Calculated properties

1. a-Ge20Te80: r2SCAN+rVV10 (remark: a learned potential made the glass) mass density (ρ) 5.435 g cm⁻³, Young's modulus 19.1 GPa, mean coordination number 2.53, mean nearest-neighbour bond distance 2.721 Å, formation energy 0.0788 eV per atom
2. amorphous As17Se63S20: r2SCAN with HSE06's shift (remark: a learned potential made the glass; this method failed a lab check: Tauc gap, between like materials) calculated Tauc optical gap 1.58 eV
3. amorphous Si53Al34Ca13 oxynitride with 40% N: r2SCAN+rVV10 (remark: a learned potential made the glass) mass density (ρ) 2.869 g cm⁻³, Young's modulus 137 GPa, average number of nearest neighbors per cation 4.33, mean nearest-neighbour bond distance 1.871 Å, formation energy -2.30 eV per atom
4. a-Se52Ge26Te22: r2SCAN with HSE06's shift (remark: a learned potential made the glass; this method failed a lab check: Tauc gap, between like materials) calculated Tauc optical gap 1.40 eV